Calculated properties

We ran RPBE on Ba3Nb8O13 (barium niobium oxide) (#139) (compare: mixture) and found that its RPBE equilibrium volume is 14.38 Å³ per atom and its formation energy computed using the RPBE functional is -2.268 eV per atom.

We ran hybrid DFT (HSE06) on ZnAsO2Cl (#99) and found that its calculated band gap is 2.77 eV.

We ran DFT (r2SCAN) on intermetallic Ir2ZnAl (#225) and found that its E_form is -0.67 eV per atom.

We ran DFT (r2SCAN) on AsOCl (P21/c) and found that its crystallographic density D_x is 3.37 g/cm³, its decomposition energy ΔE_d (compound minus competing phases) is 48 meV per atom and its cohesive energy is 3.38 eV per atom.

When CaPoO3 (#62) is calculated with DFT (r2SCAN), the crystallographic density D_x is 6.54 g/cm³, the decomposition energy ΔE_d (compound minus competing phases) is -48 meV per atom and the cohesive energy is 4.57 eV per atom.

We ran DFT (r2SCAN) on orthorhombic lanthanum gallium oxide (#62) and found that its modulus of rigidity (G) is 89 GPa and its Young's modulus is 229 GPa.

We ran DFT (r2SCAN) on Li2PtAs (lithium platinum arsenide) (#216) and found that its E_form is -0.70 eV per atom.

When ordered Ta0.8Nb0.2C (#194) is calculated with DFT (r2SCAN), the net magnetization is 0.00 μ_B/atom.